Simulation summary

Task: estimate the PBE0-D3(BJ)/SMD//B3LYP-D4 result for the reaction of Zr(OH)$_3$-NHZr(OH)$_3$ (a model cluster for the oxidized zirconium nitride surface) with H$_2$O$_2$ in water that breaks the Zr–N bond without O–O cleavage (3 further explicit waters, etchant at 1 mol/L, a path on which the metal first binds the new group) (remark: this method missed its lab check; includes the metal's uptake of water; the metal may hold too few waters; forms with a further bridge, which can be much lower, were left out).
Answer: Gibbs free energy of the reactant complex relative to the separated reactants at 25 °C -111.2 kJ/mol, relative Gibbs energy of intermediate 1 (bond intact, new group other than H2O on the metal center, 25 °C, separated reactants = 0) -116.4 kJ/mol, free energy of the second transition state (2 hydrogen transfers) with respect to the isolated reactants at 25 °C -77.6 kJ/mol, relative Gibbs energy ΔG of INT2 (bond uncleaved, incoming non-water group bound to the metal, 25 °C, separated reactants as zero) -135.1 kJ/mol, relative Gibbs energy of IM3 (bond unbroken, new non-aqua ligand on the metal center, separated reactants = 0, 25 °C) -138.5 kJ/mol and G$_{rel}$ of the product complex (25 °C, reference: infinitely separated reactants) -181.9 kJ/mol